Computed values

compound	symmetry	method	remark	enthalpy of mixing ΔH_mix from the Pmmm end members Pb2Sn2Se3Te and Pb2Sn2S3Te [meV atom⁻¹]
ordered PbSnSeS0.5Te0.5	#47	r2SCAN meta-GGA	doubtful: the cell and its end members may not have kept one structure	1.538